Calculated properties

A neutral Ta-on-Se antisite in a sheet of TaSe2 (36-atom cell) was studied in DFT (PBEsol) (remark: doubtful), where its work function φ equals 5.36 eV.